DFT results

Within RPBE-D3//r²SCAN+rVV10, HF on the hydroxylated (-111) facet of monoclinic-phase ZrO2 bearing 4.5 bridging OH nm⁻² (coverage 0.75 per nm², reacted: split into F (on Zr) and H (on O), 1 F-H bond opened) (remark: not checked against measurements; other products may be lower) is found to have a reactive adsorption energy from the gas (negative if exothermic) of -1.52 eV. Within r²SCAN+rVV10, CO adsorption on Si0.5Ge0.5(100), each dimer OH-terminated at Si and H-terminated at Ge, in an alternating (zigzag) arrangement along the row (coverage 0.82 per nm², reacted: its C on 1 Ge and 1 Si, inserted into a surface bond, and in the surface 1 Ge-Si bond opened) (remark: not checked against measurements; one random arrangement of the alloy; other products may be lower) is found to have a reactive adsorption energy from the gas (negative if exothermic) of -0.44 eV. SiH4/W2N(001) (clean surface, tetragonal β-Mo2N-type phase) (coverage 0.68 per nm², reacted: split into SiH (on W) and 3 × H (on W), 3 Si-H bonds opened) was studied in r²SCAN+rVV10 (remark: this method missed its lab check; the surface is metastable, as it has a lower form), where its reactive adsorption energy from the gas (negative if exothermic) equals -4.01 eV. Cl2 adsorbed on Si(100)-(2×1), with one Cl on each dimer atom (coverage 0.85 per nm², reacted: split into 2 × Cl (on Si), 1 Cl-Cl bond opened) was studied in HSE06-D3//r²SCAN+rVV10 (remark: not checked against measurements; other products may be lower), where its reactive adsorption energy from the gas (negative if exothermic) equals -1.53 eV. Within ωB97M-V//r²SCAN+rVV10, HF on clean amorphous InGaZnO4 (coverage 0.86 per nm², reacted: split into F (on In and Zn) and H (on O), 1 F-H bond opened) (remark: not checked against measurements; one small patch, and a learned potential made the glass; other products may be lower) is found to have a reactive adsorption energy from the gas (negative if exothermic) of -1.89 eV. Within RPBE-D3//r²SCAN+rVV10, NF3 on the (101) surface of α-cristobalite SiO2 carrying 4.9 Si–CH3 groups per nm² (coverage 0.61 per nm², reacted: split into CH3NF2 (with CH3 from the surface, unbound) and F (on Si), 1 F-N bond opened) (remark: not checked against measurements; other products may be lower) is found to have a reactive adsorption energy from the gas (negative if exothermic) of -3.14 eV. InMe3 adsorbed on Ge(100)-(2×1), with one H on each dimer atom (coverage 0.78 per nm², reacted: split into InC2H6 (on Ge) and CH3 (on Ge), 1 In-C bond opened) was studied in rev-vdW-DF2//r²SCAN+rVV10 (remark: not checked against measurements; other products may be lower), where its reactive adsorption energy from the gas (negative if exothermic) equals -0.79 eV. BCl3 adsorbed on bare Ti-terminated TiN(111) (coverage 1.08 per nm², reacted: split into BCl (on Ti) and 2 × Cl (on Ti), 2 B-Cl bonds opened) was studied in r²SCAN+rVV10 (remark: this method missed its lab check; the slab's magnetism is unchecked; the slab's magnetism is probably much exaggerated; other products may be lower), where its reactive adsorption energy from the gas (negative if exothermic) equals -6.40 eV. Ti(NMe2)4 adsorbed on β-Si3N4(0001) with 6.0 OH and 6.0 NH per nm² (coverage 0.67 per nm², reacted: TiC8H25N4 (with H from the surface, on O)) was studied in HSE06-D3//r²SCAN+rVV10 (remark: not checked against measurements; the surface is metastable, as it has a lower form; other products may be lower), where its reactive adsorption energy from the gas (negative if exothermic) equals -1.57 eV. Within r²SCAN+rVV10, trimethyl(pyrrolidino)silane adsorbed on bare α-MoO3(010) (coverage 0.77 per nm², reacted: its Si on 1 O, rearranged, and in the adsorbate 1 Si-C bond opened and 1 C-N bond formed) (remark: not checked against measurements; electrons probably enter the slab's conduction band, so it's sensitive to the cell and method; other products may be lower) is found to have a reactive adsorption energy from the gas (negative if exothermic) of -2.46 eV. Within r²SCAN+rVV10, InMe3 adsorbed on fluorinated anatase TiO2(101), with 5.2 terminal F and 5.2 bridging F per nm² (coverage 0.86 per nm², reacted: split into InCH3 (on F and O) and C2H6 (unbound), 2 In-C bonds opened and 1 C-C bond formed) (remark: not checked against measurements; electrons probably enter the slab's conduction band, so it's sensitive to the cell and method; other products may be lower) is found to have a reactive adsorption energy from the gas (negative if exothermic) of -2.65 eV. Within r²SCAN+rVV10, the SiH3(NMe2)/Rh(111) adsorption system with no coadsorbates (coverage 1.01 per nm², reacted: split into SiC2H6N (on Rh) and 3 × H (on Rh), 3 Si-H bonds opened) (remark: this method missed its lab check) is found to have a reactive adsorption energy from the gas (negative if exothermic) of -4.53 eV. Within vdW-DF2, SiH4 on Ru(0001) precovered with 0.25 ML O in hcp sites, (2×2) cell (coverage 0.99 per nm², reacted: split into SiH2 (on Ru) and 2 × H (on Ru), 2 Si-H bonds opened) (remark: not checked against measurements) is found to have a reactive adsorption energy from the gas (negative if exothermic) of -0.74 eV. Within rev-vdW-DF2, MoO2Cl2 adsorbed on the W(110)(2×1)-O surface with O in threefold hollows at 1/2 ML (coverage 0.88 per nm², reacted: split into MoO2Cl (on W) and Cl (on W), 1 Mo-Cl bond opened) (remark: not checked against measurements; other products may be lower) is found to have a reactive adsorption energy from the gas (negative if exothermic) of -2.33 eV. Within rev-vdW-DF2//r²SCAN+rVV10, SiCl4 adsorbed on bare rutile GeO2(110) (coverage 0.93 per nm², reacted: split into SiCl3 (on O) and Cl (on Ge), 1 Si-Cl bond opened) (remark: not checked against measurements; depends on the slab's thickness; other products may be lower) is found to have a reactive adsorption energy from the gas (negative if exothermic) of -1.62 eV. Within r²SCAN+rVV10, adsorbed ClF3 on clean AlN(10-10) (coverage 1.08 per nm², reacted: split into Cl (on N) and 3 × F (on Al), 3 Cl-F bonds opened) (remark: not checked against measurements) is found to have a reactive adsorption energy from the gas (negative if exothermic) of -11.28 eV.